Computed values

| formula | space group | functional | result |
|---|---|---|---|
| Sr2NiWO6 | C2/m | r²SCAN+U | 3d-projected electron count per Ni site in the occupied bands 8.2; nickel 3d band centre (filled states only, valence band top at zero) -2.31 eV; 5d-projected electron count per W site in the occupied bands 3.0; tungsten 5d band centre (filled states only, valence band top at zero) -4.35 eV; 2p-projected electron count per O site in the occupied bands 5.1; oxygen 2p band centre (filled states only, valence band top at zero) -2.34 eV |
| UCaSbO2 | I4mm | DFT-r2SCAN | 6d-projected electron count per U site in the occupied bands 1.8; centroid of the occupied U 6d PDOS (EF = 0) -4.98 eV; 5f-projected electron count per U site in the occupied bands 2.8; centroid of the occupied U 5f PDOS (EF = 0) -1.66 eV; 5s-projected electron count per Sb site in the occupied bands 1.7; centroid of the occupied Sb 5s PDOS (EF = 0) -8.89 eV |
| GaAg2NaF6 | P21/c | DFT-r2SCAN | 4d-projected electron count per Ag site in the occupied bands 10; silver 4d band centre (filled states only, valence band top at zero) -0.44 eV; 4s-projected electron count per Ga site in the occupied bands 0.4; gallium 4s band centre (filled states only, valence band top at zero) -6.74 eV; 4p-projected electron count per Ga site in the occupied bands 0.6; gallium 4p band centre (filled states only, valence band top at zero) -4.93 eV |
| TiZrMnSe4 | Cm | DFT-r2SCAN | 3d-projected electron count per Mn site in the occupied bands 5.4; centroid of the occupied Mn 3d PDOS (EF = 0) -3.60 eV; 4d-projected electron count per Zr site in the occupied bands 2.8; 3d-projected electron count per Ti site in the occupied bands 2.8; centroid of the occupied Ti 3d PDOS (EF = 0) -2.12 eV; 4p-projected electron count per Se site in the occupied bands 4.7 |